Computed values

crystal; symmetry; system; theory; result
tetragonal AgTi2; I4/mmm, tetragonal; Cd at the Ti position, sublattice concentration 1/18; r²SCAN; "cell length a 2.932 Å; c lattice constant 12.00 Å; mean distance between the dopant and its 12 nearest neighbours 2.906 Å; lattice volume change on a per-atom basis 0.611 %"
CsGaBiH; P3m1; -; r²SCAN; "cell length a 4.562 Å; c lattice constant 6.680 Å; volumetric mass density 5.691 g/cm³"
orthorhombic AgAl2CuTi2; Amm2, orthorhombic; -; r²SCAN; "cell length a 8.237 Å; b 5.138 Å; c lattice constant 8.869 Å"
monoclinic LaNa2SbTe4; P2/m, monoclinic; I at the Te position (next to 1 La, 3 Na and 2 Sb), sublattice concentration 1/16; r²SCAN; "cell length a 7.863 Å; b 4.633 Å; c lattice constant 7.896 Å; mean distance between the dopant and its 6 nearest neighbours 3.380 Å; lattice volume change on a per-atom basis 1.629 %"
triclinic C6Nb2TaV3; P-1, triclinic; -; r²SCAN; "cell length a 3.068 Å; b 5.261 Å; c lattice constant 8.086 Å"
cubic Al2Pd; Fm-3m, cubic; -; r²SCAN; cell length a 5.903 Å
orthorhombic Al2Cu5V; Pmmm, orthorhombic; -; r²SCAN; "cell length a 4.138 Å; b 4.138 Å; c lattice constant 5.891 Å"
BaAuZn2Ga; I4mm; Eu substituting for Ba, 1 in 5; PBEsol; "cell length a 4.507 Å; c lattice constant 10.38 Å; mean distance between the dopant and its 18 nearest neighbours 3.471 Å; lattice volume change on a per-atom basis -1.965 %"
α-OSn; P4/nmm, tetragonal; Ge at the Sn position, sublattice concentration 1/16; r2SCAN+rVV10; "cell length a 3.778 Å; c lattice constant 4.749 Å; mean distance between the dopant and its 4 nearest neighbours 2.069 Å; lattice volume change on a per-atom basis -1.108 %"
BC8 Si; -; substitutional Mo atom, sublattice concentration 1/64; r²SCAN; "cell length a 6.643 Å; mean distance between the dopant and its 4 nearest neighbours 2.475 Å; lattice volume change on a per-atom basis -0.178 %"
tetragonal AlGaPSb; P-4m2, tetragonal; -; r²SCAN; "cell length a 4.104 Å; c lattice constant 11.63 Å"
monoclinic N6Zn; C2, monoclinic; -; r²SCAN; "cell length a 10.98 Å; b 5.632 Å; c lattice constant 7.183 Å"
Cu2CdGeSe2Te2; Fmm2; As substituting for Te, 1 in 8; r²SCAN; "cell length a 8.343 Å; b 8.463 Å; c lattice constant 11.52 Å; mean distance between the dopant and its 4 nearest neighbours 2.420 Å; lattice volume change on a per-atom basis -1.531 %"
trigonal Cl6CsInPb; P312, trigonal; Sn at the In position, 16.7% Sn substitution; HSE06; "cell length a 7.231 Å; c lattice constant 7.547 Å; mean distance between the dopant and its 6 nearest neighbours 2.631 Å; lattice volume change on a per-atom basis 0.470 %"
cubic Li3Tl; Fm-3m, cubic; Ge at the Tl position, sublattice concentration 1/8; r²SCAN; "cell length a 6.583 Å; mean distance between the dopant and its 8 nearest neighbours 2.703 Å; lattice volume change on a per-atom basis -2.542 %"
orthorhombic Cl2CuLi4N; Immm, orthorhombic; -; r²SCAN; "cell length a 3.618 Å; b 5.924 Å; c lattice constant 11.62 Å; volumetric mass density 2.349 g/cm³; mean nearest-neighbour (NN) spacing 2.078 Å; minimum interatomic distance 1.809 Å"
tetragonal Cs3I6La; P42/m, tetragonal; -; HSE06; "cell length a 10.79 Å; c lattice constant 8.919 Å"
ZrTiN2; P3m1; C substituting for N (site 2 of 6), 16.7% C; r²SCAN; "cell length a 3.144 Å; c lattice constant 15.34 Å; mean distance between the dopant and its 6 nearest neighbours 2.167 Å; lattice volume change on a per-atom basis 1.230 %"
monoclinic Cu2O5Ru; C2/m, monoclinic; -; r²SCAN; "cell length a 9.478 Å; b 6.419 Å; c lattice constant 8.398 Å"
rhombohedral Sb4Te3; R-3m, rhombohedral; Br at the Te position (3-fold site), sublattice concentration 1/12; r²SCAN; "cell length a 4.338 Å; c lattice constant 42.82 Å; mean distance between the dopant and its 3 nearest neighbours 3.095 Å; lattice volume change on a per-atom basis -0.350 %"
monoclinic N4TaTi2Zr; P2/m, monoclinic; -; r²SCAN; "cell length a 5.346 Å; b 3.089 Å; c lattice constant 5.353 Å"
tetragonal AuCu2GaS4; I-42m, tetragonal; P at the S position, sublattice concentration 1/16; r²SCAN; "cell length a 5.404 Å; c lattice constant 10.47 Å; mean distance between the dopant and its 4 nearest neighbours 2.292 Å; lattice volume change on a per-atom basis -0.009 %"
BaW4O12; Im-3m; N substituting for O, 1 in 24; r²SCAN; "cell length a 7.729 Å; mean distance between the dopant and its 2 nearest neighbours 1.885 Å; lattice volume change on a per-atom basis 0.261 %"
cubic IrLiSbSc; F-43m, cubic; Na at the Li position, 25% Na substitution; HSE06; "cell length a 6.437 Å; mean distance between the dopant and its 8 nearest neighbours 2.814 Å; lattice volume change on a per-atom basis 2.133 %"